DFT results

GeS (germanium(II) sulfide), substitutional iodine on the sulfur site in a sheet, 1 out of 16; DFT (PBE); work function 3.41 eV
LaCo2Ge (11-20) surface in R-3m, film thickness 6.1 Å; DFT (LDA); work function 3.75 eV
Ti3CN2 (001) surface in Immm, film thickness 18.0 Å; DFT (PBE); work function 2.91 eV
CsCl-type HfRu (110) surface, film thickness 9.1 Å; DFT (PBEsol); work function 4.49 eV
GeBiSbTe4 in R3m, free-standing 2D crystal, 2-layer stack; rev-vdW-DF2 (remark: doubtful); work function 4.48 eV
ordered W0.5Mo0.5, slab model of the (001) surface, roughly 10 Å in thickness, a {211} face of the cubic parent, outermost tungsten substituted with germanium; DFT (r2SCAN); work function 4.59 eV
ScRu, slab model of the (110) surface, ca. 9 Å thick; DFT (PBE); work function 3.98 eV
NbWC2 (110) surface in P4/mmm, film thickness 8.8 Å; DFT (PBEsol); work function 4.01 eV